{"formula": "amorphous InGaZnO4 with a low mass density of 5.24 g cm⁻³", "case": "O atom (bonded to 1 In, 2 Ga and 1 Zn at 1.85 to 2.39 Å), non-defective cell, melt-quench realization 2", "xc": "HSE06 on r2SCAN geometries", "remark": "such values missed their lab check; a learned potential made the glass; the sign means little, as η is near 1", "NQCC C_Q for ¹⁷O [MHz]": 4.34}